DFT results

| Compound | Case | Functional | Remark | Result |
|---|---|---|---|---|
| surface reaction SiH₂I₂_ad → SiHI₂_ad + H_ad on Si-terminated WSi₂(112) (tetragonal phase) in the presence of 12.9 coadsorbed O per nm² | lateral cell area: 1.24 nm² | harmonic transition-state theory on optB88-vdW//rev-vdW-DF2 | the same calculation in rev-vdW-DF2 missed its lab check on clean surfaces' barriers; the surface itself rearranges; it may split as it lands; may include a further rebuilding of the surface | log10 of the forward rate constant in s⁻¹ (200 °C) -1.2; log10 of the forward rate constant in s⁻¹ (300 °C) 1.2; log10 of the forward rate constant in s⁻¹ (400 °C) 2.9 |
| reaction Cu(dmap)2* → Cu(dmap)* + dmap* on Al-terminated θ-CuAl2(001) precovered with 21.9 Cu per nm² | 1.83 nm² cell, dmap: 1-dimethylamino-2-propoxide | harmonic transition-state theory on r²SCAN+rVV10//rev-vdW-DF2 | the same calculation in rev-vdW-DF2 missed its lab check on clean surfaces' barriers; the surface itself rearranges; a bond is so stretched that an adsorbate may be little more than its pieces; the layer has a lower arrangement that the search missed; the saddle has no imaginary mode on a rigid slab; the layer rearranges into a lower form than its reference; the layer is metastable; may be too fast, as any rise to the separated fragments isn't counted | log10 of the forward rate constant in s⁻¹ (200 °C) 9.9; log10 of the forward rate constant in s⁻¹ (300 °C) 10.3; log10 of the forward rate constant in s⁻¹ (400 °C) 10.6 |
| reaction N₂O* → N₂* + O* on Ru(0001) precovered with 1.3 DMBD per nm² | 1.59 nm² cell, dmbd: 2,3-dimethylbutadiene | harmonic transition-state theory on r²SCAN+rVV10//rev-vdW-DF2 | the same calculation in rev-vdW-DF2 missed its lab check on clean surfaces' barriers | log10 of the forward rate constant in s⁻¹ (200 °C) 11.4; log10 of the forward rate constant in s⁻¹ (300 °C) 11.7; log10 of the forward rate constant in s⁻¹ (400 °C) 12.0; log10 of the backward rate constant in s⁻¹ (300 °C, per site at unit coverages) -15.2; log10 of the reaction probability per collision from the gas (300 °C, if the layer doesn't block it) 0.0 |
| dissociation of adsorbed Ta(CH₃)₃Cl₂ into adsorbed Ta(CH₃)₃Cl and Cl on the Ta-covered, Al-terminated Al₃Ta(110) surface (17.9 Ta nm⁻²) | lateral cell area: 1.4 nm² | harmonic transition-state theory on optB88-vdW//rev-vdW-DF2 | the same calculation in rev-vdW-DF2 missed its lab check on clean surfaces' barriers; it may split as it lands; may be too fast, as any rise to the separated fragments isn't counted | log10 of the forward rate constant in s⁻¹ (200 °C) 10.0; log10 of the forward rate constant in s⁻¹ (300 °C) 10.4; log10 of the forward rate constant in s⁻¹ (400 °C) 10.8 |
| reaction Ir(hfac)(CO)2* → Ir(CO)2* + hfac* on Ir(211) precovered with 7.7 CO per nm² | 1.82 nm² cell, hfac: hexafluoroacetylacetonate | harmonic transition-state theory on RPBE//rev-vdW-DF2 | it may split as it lands; only an estimate, as no saddle converged; may be too fast, as any rise to the separated fragments isn't counted; the reactant is unbound in this method, so this means little | log10 of the forward rate constant in s⁻¹ (200 °C) 7.4; log10 of the forward rate constant in s⁻¹ (300 °C) 8.5; log10 of the forward rate constant in s⁻¹ (400 °C) 9.2 |
| SiH₃N(CH₃)₂* → SiH₂N(CH₃)₂* + H* step on Si-terminated TaSi₂(101̄2) at a CH₃ precoverage of 7.9 nm⁻² | lateral cell area: 1.53 nm² | harmonic transition-state theory on r²SCAN+rVV10//rev-vdW-DF2 | the same calculation in rev-vdW-DF2 missed its lab check on clean surfaces' barriers; the surface itself rearranges; an adsorbed state may be short-lived; it may split as it lands; the layer has a lower arrangement that the search missed; may be too fast, as any rise to the separated fragments isn't counted | log10 of the forward rate constant in s⁻¹ (200 °C) 0.8; log10 of the forward rate constant in s⁻¹ (300 °C) 2.3; log10 of the forward rate constant in s⁻¹ (400 °C) 3.3 |
| cyclo[CH₂CH₂CH₂CHCHCH]* → chd* + H* on Pt(111) | chd: 1,3-cyclohexadiene | harmonic transition-state theory on r²SCAN+rVV10//rev-vdW-DF2 | the same calculation in rev-vdW-DF2 missed its lab check on barriers | log10 of the forward rate constant in s⁻¹ (200 °C) 6.4; log10 of the forward rate constant in s⁻¹ (300 °C) 7.7; log10 of the forward rate constant in s⁻¹ (400 °C) 8.5; log10 of the backward rate constant in s⁻¹ (300 °C, per site at unit coverages) 3.8 |
| the reaction MoCl5* → MoCl4* + Cl* on Mo(321) precovered with 5.4 Al per nm² | 1.11 nm² cell | harmonic transition-state theory on rev-vdW-DF2 | this method missed its lab check on clean surfaces' barriers; it may split as it lands; may be too fast, as any rise to the separated fragments isn't counted | log10 of the forward rate constant in s⁻¹ (200 °C) 11.1; log10 of the forward rate constant in s⁻¹ (300 °C) 11.4; log10 of the forward rate constant in s⁻¹ (400 °C) 11.5 |